Computed values

Task: estimate the PBE0-D3(BJ)//ωB97X-D3(BJ) result for homolytic cleavage of the Ir–H bond in gaseous IrH (remark: not checked against measurements; includes a large, rough spin-orbit shift).
Answer: BDE at 0 K 2.96 eV

Task: estimate the B2GP-PLYP-D3(BJ)//ωB97X-D3(BJ) result for the gas-phase dissociation GeMe3Et → GeMe3 + C2H5 (remark: not checked against measurements).
Answer: BDE at 0 K 3.25 eV

Task: estimate the CCSD(T)//ωB97X-D3(BJ) result for F atom loss from gaseous MoF4(OH) to form MoF3(OH) (remark: not checked against measurements; some of this molecule's thresholds have a large triples correction).
Answer: BDE at 0 K 4.34 eV

Q: What does ωB97M-V//ωB97X-D3(BJ) give for the gas-phase dissociation IrMe(CO)3 → IrMe(CO)2 + CO (remark: not checked against measurements)?
A: The BDE at 0 K is 1.82 eV.

Q: What does r²SCAN-D4//ωB97X-D3(BJ) give for the gas-phase dissociation Mg(OH)(OiPr) → Mg(OH) + OiPr (remark: not checked against measurements)?
A: The BDE at 0 K is 3.84 eV.

Task: estimate the ωB97M-V//ωB97X-D3(BJ) result for the gas-phase dissociation ZrMe(OMe) → Zr(OMe) + CH3 (remark: not checked against measurements; a ground state's spin is unsure).
Answer: BDE at 0 K 2.74 eV

Q: What does ωB97M-V//ωB97X-D3(BJ) give for the gas-phase dissociation WF6(PMe3) → WF6 + PMe3 (remark: not checked against measurements)?
A: The BDE at 0 K is 0.64 eV.

Task: estimate the B2GP-PLYP-D3(BJ)//ωB97X-D3(BJ) result for the gas-phase dissociation FeBr2(CO)4 → FeBr(CO)4 + Br (remark: not checked against measurements; the double hybrid and the other functionals disagree).
Answer: BDE at 0 K 1.33 eV